We ran r²SCAN+rVV10 on one NO molecule in glassy TiSi$_2$O$_6$ (at one cell's bottleneck, in a ring of 7 Si and 7 O atoms, centred 1.76 Å from the nearest atom of the undisturbed glass, closest contact N to O 2.48 Å, at the transition state) (remark: a learned potential made the glass; the search can miss sites where the gas takes an electron or reacts) and found that its Bader charge q$_{mol}$ of the molecule is -0.06 e, its spin population on the molecule normalised to that of the free molecule is 0.97, its intramolecular bond length is 1.171 Å, its largest atomic displacement u$_{max}$ (glass atoms only) is 0.99 Å and its glass-network distortion energy ΔE$_{dist}$ is 0.30 eV. When one NH3 molecule in borosilicate glass with four B to 15 Si (modelled as Si30B8O72) (at one cell's lowest site, centred 2.13 Å from the nearest atom of the undisturbed glass, closest contact N to B 1.66 Å, at rest) is calculated with r²SCAN+rVV10 (remark: the glass is a bond-switching model), the Bader charge q$_{mol}$ of the molecule is 0.09 e, the largest bond distance within the molecule is 1.025 Å, the largest atomic displacement u$_{max}$ (glass atoms only) is 0.41 Å and the glass-network distortion energy ΔE$_{dist}$ is 1.30 eV. When one NH3 molecule in glassy GeS$_2$ (most stable site in a single supercell, center 1.3 Å from the nearest unperturbed host atom, shortest guest–host distance d(N–Ge) = 1.98 Å, static) is calculated with r²SCAN+rVV10 (remark: a learned potential made the glass), the Bader charge q$_{mol}$ of the molecule is 0.14 e, the largest bond distance within the molecule is 1.048 Å, the largest atomic displacement u$_{max}$ (glass atoms only) is 0.90 Å, the glass-network distortion energy ΔE$_{dist}$ is 1.29 eV and the residual deformation energy of the host after guest removal is 0.82 eV. When one CO molecule in glassy GeSe$_2$ (saddle-point configuration at one amorphous cell's bottleneck, nearest atom 1.98 Å from the bottleneck center in the gas-free matrix, minimum penetrant–matrix distance O–Se 2.93 Å) is calculated with r²SCAN+rVV10 (remark: a learned potential made the glass), the Bader charge q$_{mol}$ of the molecule is -0.11 e, the intramolecular bond length is 1.144 Å, the largest atomic displacement u$_{max}$ (glass atoms only) is 1.11 Å and the glass-network distortion energy ΔE$_{dist}$ is 0.47 eV. We ran r²SCAN+rVV10 on one HF molecule in amorphous hydrogenated silicon-rich nitride (SiN:H) with 13 atomic percent hydrogen (simulation cell Si$_{52}$N$_{56}$H$_{16}$) (most stable site in a single supercell, center 2.06 Å from the nearest unperturbed host atom, shortest guest–host distance d(H–N) = 1.54 Å, static) (remark: the glass is a bond-switching model; for the intact gas, which may also react with the glass) and found that its Bader charge q$_{mol}$ of the molecule is -0.12 e, its intramolecular bond length is 1.016 Å, its largest atomic displacement u$_{max}$ (glass atoms only) is 0.18 Å and its glass-network distortion energy ΔE$_{dist}$ is 0.17 eV.